Simulation summary

## Ga6BiPO14 (R3m)
DFT-PBE results
remark: doubtful: the cell and its end members may not have kept one structure
ΔE_mix vs. R3m Ga3PO7 and R3m Ga3BiO7: 22.17 meV per atom